DFT results

Q: What does r2SCAN meta-GGA give for La2Ir2Cu [#71]?
A: The nearest neighbours (Ir–Cu) is 2.59 Å and the nearest neighbours (La–Ir) is 2.96 Å.

Task: estimate the r2SCAN meta-GGA result for Sc3MgPt2 [#123].
Answer: mean Bader charge (Sc) 1.50 e and mean Bader charge (Pt) -2.14 e

Q: What does r2SCAN meta-GGA give for LaRhS3 [#62]?
A: The formation energy is -1.56 eV per atom.

Task: estimate the r2SCAN meta-GGA result for Sc8CoAu2 [#12].
Answer: log moment slope with log volume 0.67 and hydrostatic bulk modulus 76.8 GPa

Task: estimate the r2SCAN+rVV10 result for C4H7GaO8 [#72].
Answer: mean Bader basin volume (Ga) 6.9 Å³, mean Bader basin volume (H) 2.9 Å³, mean Bader basin volume (C) 5.6 Å³ and mean Bader basin volume (O) 16.1 Å³

Task: estimate the r2SCAN meta-GGA result for HfCoSi [#129].
Answer: plasma frequency 3.50 eV, rms Fermi velocity 3.05 ×10⁵ m/s, resistivity times mean free path 13.5 ×10⁻¹⁶ Ω m², lowest plasma frequency 3.16 eV, highest plasma frequency 3.66 eV and resistivity times mean free path along best axis 12.1 ×10⁻¹⁶ Ω m²

Q: What does r2SCAN meta-GGA give for Sc2RuGe [#123]?
A: The interband ε2 (3 eV) is 15 and the interband ε2 (5 eV) is 9.6.

Q: What does r2SCAN meta-GGA give for SrAg4Ga2 [#65]?
A: The states at the Fermi level is 0.37 per eV per atom.

Task: estimate the r2SCAN+rVV10 shifted to the HSE06 gap result for CdAlAsSe [R3m].
Answer: refractive index at long wavelengths 2.68, electronic permittivity 7.20, refractive index at 589 nm 3.00, birefringence at long wavelengths 0.071, birefringence at 589 nm 0.044 and onset of direct absorption at 1 per μm 2.09 eV

Q: What does HSE06 hybrid DFT give for BaGeS2 [#26]?
A: The calculated band gap is 1.55 eV.

Task: estimate the r2SCAN meta-GGA result for CrPS [#198].
Answer: mean Bader charge (Cr) 1.23 e, mean Bader charge (P) -0.33 e and mean Bader charge (S) -0.90 e

Q: What does r2SCAN+rVV10 give for BiSbS3 [#62]?
A: The distance to the next valence band is 0.00 eV.

Q: What does r2SCAN meta-GGA give for Au2GaAl6 [#71]?
A: The wavelength (dip in reflectance) is 720 nm and the reflectance (dip in reflectance) is 35 %.

Q: What does r2SCAN meta-GGA give for Cr2MnNi9 [P4/mmm]?
A: The colour CIELAB (L*) is 84, the colour CIELAB (a*) is -5, the colour CIELAB (b*) is 1 and the colour CIELAB (C*) is 5.

Task: estimate the r2SCAN meta-GGA result for La3Ru2Zn9 [#71].
Answer: reflectance (450 nm) 56 %, reflectance (550 nm) 63 %, reflectance (633 nm) 65 % and reflectance (650 nm) 65 %

Q: What does r2SCAN meta-GGA give for MgMoPd6 [#123]?
A: The bulk modulus is 183 GPa.